First-principles data

| crystal | space group | system | functional | remark | result |
|---|---|---|---|---|---|
| oxygen vacancy near the a-Al$_{2}$O$_{3}$/a-In$_{3}$GaZn$_{2}$O$_{8}$ interface | - | 0.4 Å into the amorphous Al2O3 from interface 1, at a site bonded to 3 Al | r²SCAN | one site in one model; shallow levels aren't counted; a lower structure may be missing | stable charge across the gap of amorphous In3GaZn2O8 2 e |
| Sr$_{2}$TiO$_{4}$ (Ruddlesden-Popper) | - | (001) film at 0% biaxial strain, space group I4/mmm, the ideal Ruddlesden-Popper cell's axes a ≤ b, single domain at 0 K and fixed strain | DFT-LDA | the same calculation in r2SCAN+rVV10 missed its lab check | mean static permittivity 51.1; static permittivity normal to the film 18.5; static permittivity along a 67.3; static permittivity along b 67.3; static permittivity along c 18.5 |
| ordered inverse spinel Zn$_{2}$SnO$_{4}$ | P4$_{1}$22 | antimony dopant on a tin site (SbSn), with the pure elements as reservoirs | HSE | not checked against measurements | formation energy with Fermi level in mid gap -0.23 eV; most stable charge with Fermi level in mid gap 1 e; formation energy with Fermi level at valence band top (charge +1) -1.89 eV |
| w-Al$_{0.67}$Sc$_{0.33}$N(0001) capacitor (Mo(110) electrodes, shorted, V = 0) | - | 8 cation planes thick, ordered alloy with zigzag chains of the rarer cation, bcc Mo strained to fit the film, abrupt single-domain model, with 2/3 N added for each outermost cation at its top interface, polarized toward the top interface, at the interface that the polarization points away from | r²SCAN+rVV10 | not checked against measurements | areal density of contacts from the film's N to the electrode's Mo 19.3 per nm²; shortest length of contacts from the film's N to the electrode's Mo 2.06 Å; mean length of contacts from the film's N to the electrode's Mo 2.33 Å; areal density of contacts from the film's Al to the electrode's Mo 13.3 per nm²; shortest length of contacts from the film's Al to the electrode's Mo 2.66 Å; mean length of contacts from the film's Al to the electrode's Mo 2.92 Å |
| In/Ta-codoped ZrO$_{2}$ in the antipolar Pbca phase, 6.25 cation% In and 6.25 cation% Ta | - | stress-free, one quasi-random Zr28In2Ta2O64 cell | r²SCAN | not checked against measurements | energy relative to the polar Pca21 phase -8.1 meV per formula unit |
| clean C54-TiSi$_{2}$(001) | - | surface Si atom (bonded to 3 Si and 4 Ti, and to Ru of the adsorbate; 0.7 Å below the adsorbate-free surface's top heavy atom) beside intact adsorbed RuO4, coverage 0.64 per nm² | PBEsol ΔSCF on r²SCAN+rVV10 geometries | its lab check passed, but had no case like this; the thin slab distorts; the surface is metastable, as it has a lower form; partly dissociated, with a bond stretched by over 18%; at best metastable, as a reacted form is lower; a bond of the surface opens | core-level Si 2p3/2 binding energy (from the Fermi level, calibrated to one measured line) 99.11 eV; core-level Si 2p3/2 binding-energy shift (relative to the substrate's own line) -0.05 eV |
| CH(ads) on Si-precovered Rh(111) with an Si areal density of 15.9 × 10^14 cm⁻² | - | 1.01 nm² cell | RPBE//rev-vdW-DF2 | the same calculation in rev-vdW-DF2 missed its lab check on clean surfaces | formation energy (against CH4(g) and H2(g)) 1.31 eV; change in adsorption energy from the clean surface (positive if weaker) 0.29 eV |
| clean Ru(0001) | - | reaction Ru(acac)2(CO)2 → Ru(acac)2(CO)* + CO* (Ru(acac)2(CO)2 = bis(acetylacetonato)dicarbonylruthenium) at a full inhibitor layer of aniline (bound by aniline → C6H6N* + ½ H2; 1.9 per nm²), 1.57 nm² cell | rev-vdW-DF2//r²SCAN+rVV10 | not checked against measurements | transition-state energy (relative to the separated reactants) -1.77 eV; activation barrier (from the adsorbed state) 0.18 eV; shift of the transition-state energy by the inhibitor (inhibited less uninhibited surface, each at its best site) 1.22 eV; reaction energy (from the separated reactants to the adsorbed products) -2.01 eV |
| gaseous [MgF2]2 | - | name: magnesium difluoride dimer | ωB97M-V without VV10//ωB97X-D3(BJ) | not checked against measurements | mean static electronic polarizability 4.85 Å³ |
| model native oxide of W: a-WO$_{3}$, 4.1 OH nm⁻² | - | reaction Ru(PhEt)(Et-chd) → Ru(PhEt)* + Et-chd (Ru(PhEt)(Et-chd) = (1-ethyl-1,4-cyclohexadiene)(ethylbenzene)ruthenium), 1.46 nm² cell | HSE06-D3(BJ)//r²SCAN+rVV10 | not checked against measurements; its electronic state is in doubt; may be too low, as electrons probably enter the slab's coarsely sampled conduction band; one patch of a glass that a learned potential made | reaction energy (from the separated reactants to the separated products) -0.43 eV |
| methylated amorphous SiO2 (a model of SiOCH), with 2.8 Si-CH3 and 1.4 OH per nm² | - | reaction [C4H10O3Si]H* + Ru(EtCp)2 → [C4H10O3Si]Ru(EtCp)* + EtCpH (Ru(EtCp)2 = bis(ethylcyclopentadienyl)ruthenium) at a full inhibitor layer of butyltrihydroxysilane (bound by Si(nBu)(OH)3 → SiC4H11O3* + H*; 2.8 per nm²), less one molecule per cell,, 1.45 nm² cell | r²SCAN+rVV10 | not checked against measurements; one patch of a glass that a learned potential made; the slab may have a lower form | reaction energy (from the separated reactants to the adsorbed products) 0.32 eV |
| layer of adsorbed CN on silicon-terminated Mo$_{5}$Si$_{3}$ (110) | - | 1.01 nm² cell | optB88-vdW//rev-vdW-DF2 | not checked against measurements; the surface itself rearranges; at best metastable in rev-vdW-DF2; may be far too high, as forms that rebuild the surface were set aside | mean formation energy per adsorbate (13.9 per nm², against CH4(g), NH3(g) and H2(g)) 2.95 eV; mean formation energy per adsorbate (14.9 per nm², against CH4(g), NH3(g) and H2(g)) 3.15 eV |
| the reactant complex of the gas-phase ligand exchange IrF6 + Si2H6 → IrHF5 + SiH3SiH2F | - | quartet | ωB97X-D3(BJ) | - | Si-F distance (bond that the reaction forms) 1.97 Å; Si-F Mayer bond order (bond that the reaction forms) 0.46 |
| amorphous In-Ga-Zn oxide (In:Ga:Zn = 4:1:1) | - | O atom (bonded to 2 In, 1 Ga and 1 Zn; 3.52 Å from the defect) at interstitial H (charge -1; as a hydroxyl; nearest metals In at 2.6 Å, In at 2.6 Å, Zn at 2.7 Å, In at 2.8 Å and In at 2.8 Å) | HSE06 on r²SCAN geometries | such values missed their lab check; a learned potential made the glass; metals trap two of the electrons, and in HSE06 such forms are almost never as stable as charge +1 | quadrupole coupling C_Q of ¹⁷O 2.49 MHz |
| CH$_{3}$CHCH$_{2}$N(CH$_{3}$)CH$_{3}$_ads → CH$_{3}$N(CH$_{3}$)CH$_{2}$CHCH$_{2}$_ads + H_ads on aluminum-terminated theta-phase CuAl$_{2}$(001) | - | - | RPBE//rev-vdW-DF2 | not checked against measurements | reaction energy (each species adsorbed separately) 0.50 eV |
| electron-attachment-induced fragmentation of vapor-phase SiH$_{3}$OO into SiH$_{3}$O⁻ and neutral O | - | parent molecule: silylperoxyl radical | B2GP-PLYP-D3(BJ)//ωB97X-D3(BJ) | not checked against measurements | thermochemical threshold energy at 0 K -0.68 eV |
| wurtzite Ga$_{0.75}$Sc$_{0.25}$N doped with 2.08% Gd on the cation sites | - | stress-free, one quasi-random Ga35Sc12GdN48 cell, single domain | r²SCAN+rVV10 | not checked against measurements | elastic constant C11 293 GPa; elastic constant C12 141 GPa; elastic constant C13 120 GPa; elastic constant C33 260 GPa; elastic constant C44 78 GPa |
| gas-phase reaction BH3(AsH3) → BH3 + AsH3 | - | - | CCSD(T)//PBE0-D3(BJ) | - | bond dissociation enthalpy at 298 K 60.1 kJ/mol |
| V(NEtMe)4 adsorbed on bare Cu(111) | - | coverage 0.67 per nm², intact | r²SCAN+rVV10 | - | deformation energy of the surface 0.00 eV; deformation energy of the adsorbate 0.07 eV; interaction energy of the deformed adsorbate and surface -1.35 eV; nonlocal dispersion term of the adsorption energy -0.81 eV |
| amorphous In-Ga-Zn-O (In:Ga:Zn = 5:1:3) | - | O atom (bonded to 4 In; 3.11 Å from the defect) at an O vacancy (charge 0; the missing O was bonded to 2 In and 1 Zn; nearest metals In at 1.4 Å, In at 2.1 Å, Zn at 2.2 Å, In at 3.2 Å and Zn at 3.3 Å) | r²SCAN | not checked against measurements; a learned potential made the glass; with the core hole its sign may differ | initial-state O 1s binding-energy shift (relative to its element's mean in the defect-free film) 0.43 eV; initial-state O 1s binding-energy shift (relative to the same atom without the defect) -0.10 eV |
| melt-quenched amorphous InGaZnO$_{4}$ (quench rate 270 K/ps) | - | Zn atom (neighbours O at 1.87, 1.90 and 1.93 Å; nearest metal In at 2.99 Å; 1.94 Å from the defect) at an O vacancy (charge +2; the missing O was bonded to 1 In and 3 Zn; nearest metals Zn at 1.9 Å, Zn at 2.1 Å, In at 2.6 Å, Zn at 2.9 Å and Ga at 3.3 Å) | r²SCAN | not checked against measurements; a learned potential made the glass; includes a lasting rearrangement of the glass; without the cell's charged background, about 0.2 eV higher per unit of positive charge; with the core hole its sign may differ | initial-state Zn 1s binding-energy shift (relative to its element's mean in the defect-free film) 0.62 eV; initial-state Zn 1s binding-energy shift (relative to the same atom without the defect) 0.81 eV |
| Si DB (three Si back bonds) with the DB atom replaced by P near the HfO$_{2}$/Si(001) interface | - | 0.6 Å into the Si from interface 1, the upper (001) face of Si against HfO2 | HSE | one site in one model; not checked against measurements | passivation reaction energy (negative if exothermic) exchanging atoms with black P and Si (Fermi level at mid-gap of Si) -1.38 eV |
| amorphous In-Ga-Zn oxide (In:Ga:Zn = 1:3:6) | - | O atom (bonded to 1 Ga and 2 Zn; to 1 Ga and 3 Zn without the defect; 2.84 Å from the defect) at an O vacancy (charge +2; the missing O was bonded to 2 Ga and 2 Zn; nearest metals Zn at 2.4 Å, Ga at 2.4 Å, Zn at 2.5 Å, Ga at 3.0 Å and Zn at 3.1 Å) | r²SCAN | not checked against measurements; a learned potential made the glass; without the cell's charged background, about 0.2 eV higher per unit of positive charge; with the core hole its sign may differ | initial-state O 1s binding-energy shift (relative to its element's mean in the defect-free film) 0.58 eV; initial-state O 1s binding-energy shift (relative to the same atom without the defect) 0.59 eV |
| Si | Fd$\bar{3}$m | ordered alloy with C substituting for 1 of 32 Si atoms, neutral Si31C cell of symmetry I-43m, in shear on (111) along [11-2], other stresses relaxed | r²SCAN | - | strain normal to the plane (at 42% shear strain) -1.9 % |